{"formula": "Ga2GeTe4", "sg": "C2/m", "xc": "DFT-PBEsol", "density of states within about 0.2 eV of the Fermi level [states/eV per atom]": 0.294}
{"formula": "Pt2Co3", "sg": "R-3m", "case": "on the lattice of Pt2Cu3", "xc": "optB88-vdW", "density of states within about 0.2 eV of the Fermi level [states/eV per atom]": 1.062, "spin polarisation near the Fermi level [%]": -65.12, "largest spin moment on one atom [μB]": 1.844}